Simulation summary

When neutral antisite gallium on the zinc sublattice (site 1 of 3) in Ba2Zn4Ga3Ge (space group C222) (30-atom host supercell) is calculated with HSE06 hybrid DFT, the DOS near E_F (about ±0.4 eV) is 0.344 states/eV per atom.
When SrLa2Ag (space group P4mm) is calculated with r2SCAN meta-GGA, the unit-cell edge length a is 3.852 Å and the c-axis lattice parameter is 9.464 Å.
When Y3ScBiTe3 (space group Amm2) is calculated with PET-MAD-S 1.6 (machine-learned potential), the formation energy per atom is -1.38 eV atom⁻¹.
When the (10-10) surface of Ti2Al (space group P-62m) (17.3 Å film) is calculated with r2SCAN meta-GGA, the work function is 3.41 eV.
When a neutral missing manganese atom in NbMnRh6 (space group P4/mmm) (32-site supercell, all Δμ = 0 relative to the elemental phases) is calculated with r2SCAN meta-GGA, the E_f is 2.87 eV.
We ran DFT (PBEsol) on NiCuAl4 (space group P-3m1) and found that its formation energy per atom is -0.20 eV atom⁻¹.
We ran r2SCAN meta-GGA on sulfur replacing oxygen in SrRuOsO6 (space group P312) (x_S = 16.7%) (remark: doubtful) and found that its unit-cell edge length a is 5.376 Å, its c-axis lattice parameter is 5.424 Å, its mean dopant–neighbour distance over the 2 closest atoms is 2.312 Å and its volumetric strain based on volume per atom is 8.015 %.
When TiTaC2 (space group P-3m1) is calculated with DFT (PBEsol), the volume per atom is 10.5 Å^3/atom.
We ran rVV10 on a sheet of WMo4Se10 (space group Cm) (2 layers) and found that its harmonic average of the effective mass of holes over crystal directions is 1.267 mₑ.
When a neutral Cu-on-Fe antisite in LaFe4Cu3O12 (space group Im-3) (40-atom cell) is calculated with HSE12s (remark: doubtful), the maximum spin magnetic moment on a single atom is 4.217 μB.
When a Co3Pt5(110) slab (space group P4/mmm) (7.6 Å thick film) is calculated with HSE06 hybrid DFT, the work function is 4.95 eV.
We ran PET-MAD-S 1.6 (machine-learned potential) on ordered Mg0.5Cd0.5S (space group Cm) and found that its G_Hill is 18.10 GPa, its polycrystalline Young's modulus (Hill) is 49.30 GPa, its Hill-averaged Poisson ratio is 0.362, its aggregate compressional wave velocity V_P is 4.902 km s⁻¹, its isotropic aggregate V_S is 2.281 km s⁻¹ and its Debye temperature derived from elastic moduli is 265.2 K.
When aluminum replacing silicon (3-fold site) in CeCoSi2 (space group Cmcm) (substitution level 1/16) is calculated with DFT (PBEsol) (remark: doubtful: two programs disagree under PBEsol), the DOS near E_F (about ±0.4 eV) is 1.445 states/eV per atom.
When Sc2V2O7 (space group C2/m) is calculated with r2SCAN meta-GGA, the unit-cell edge length a is 6.251 Å, the lattice parameter b is 8.915 Å and the c-axis lattice parameter is 5.092 Å.
When a neutral missing tantalum atom (11-fold site) in Ta6Ga5 (space group P6_3/mmc) (44-atom host supercell) is calculated with HSE06 hybrid DFT, the DOS near E_F (about ±0.4 eV) is 0.350 states/eV per atom.
When a 2D sheet of VTe2 (space group R3m) (thickness 1 layer) is calculated with r2SCAN+D3(BJ), the maximum spin magnetic moment on a single atom is 1.240 μB.
When the (10-11) surface of α-quartz GeO2 (space group P3121) (10.3 Å film) is calculated with r2SCAN meta-GGA, the surface formation energy is 1.47 J/m^2.
When a Pd4Cu5(100) slab (space group I4/mmm) (8.0 Å thick film) is calculated with SOGGA, the work function is 4.62 eV.
We ran EAM (force field) on the (11-20) surface of Co2Ag3Cu (space group P3m1) (6.7 Å film) and found that its surface formation energy is 1.26 J/m^2.
We ran r2SCAN+SOC on a neutral Mg vacancy (6-fold site) in Mg5PdZn2 (space group Fmmm) (32-atom cell) and found that its DOS near E_F (about ±0.4 eV) is 0.326 states/eV per atom.
When the (100) surface of TaRuRhGe (space group I-4m2) (4.0 Å film) is calculated with r2SCAN meta-GGA, the DOS near E_F (about ±0.2 eV) is 0.577 states/eV per atom.
When a (100)-cut slab of Ta3W2Mo (slab thickness of about 8 Å, indexed in the ordered cell, W atoms nearest the surface replaced with Co) is calculated with DFT (PBEsol), the work function is 4.10 eV.
When a TiNb2As(100) slab (space group I-4) (10.2 Å thick film) is calculated with r2SCAN meta-GGA, the DOS near E_F (about ±0.2 eV) is 0.809 states/eV per atom.
We ran HISS on the (110) surface of MgMnBi2S4Br2 (space group C2/m) (11.1 Å film) (remark: not the ground state) and found that its EA is 3.83 eV.
When ordered CaAl0.75Ga0.25AsO (space group Cm) is calculated with MACE-MPA-0+D3(BJ) (machine-learned potential), the isotropic aggregate V_S is 3.210 km s⁻¹ and the Debye temperature derived from elastic moduli is 404.1 K.
We ran PBEsol+DMFT on LuCoH3 (space group Cmcm) and found that its highest long-lived on-site d-electron moment in the paramagnetic (PM) phase is 0.243 μB, its largest instantaneous d-shell moment m_inst is 1.351 μB and its mass enhancement factor is 1.460.
We ran MS-B86bl on a Cs2PbF2Cl2(100) slab (space group I4/mmm) (12.2 Å thick film) and found that its EA is 1.29 eV.
When PtPd2Ag3 (space group P-3m1) is calculated with PET-OMat-S (machine-learned potential), the G_Hill is 40.13 GPa, the polycrystalline Young's modulus (Hill) is 109.3 GPa, the c11 is 200.8 GPa, the c12 is 105.0 GPa, the c13 is 91.80 GPa and the c33 is 208.2 GPa.
When a neutral S-on-Se antisite (site 3 of 5) in Pb5SnSSe5 (space group P1) (36-atom cell, from the pure elements) is calculated with r2SCAN meta-GGA, the E_f is 0.01 eV.
We ran r2SCAN+SOC on neutral antisite magnesium on the titanium sublattice in MgTi2Pt2 (space group P4/mbm) (30-atom host supercell) and found that its DOS near E_F (about ±0.4 eV) is 0.644 states/eV per atom.
When the (100) surface of Li2PbGeSe4 (space group I-42m) (10.3 Å film) is calculated with SevenNet-l3i5 (machine-learned potential), the surface formation energy is 0.25 J/m^2.
We ran r2SCAN meta-GGA on a (100) film of ZrRu2Si2 (about 8 Å thick (on the ordered crystal's own axes), with Ni for the outermost Ru) (remark: doubtful) and found that its work function is 4.68 eV.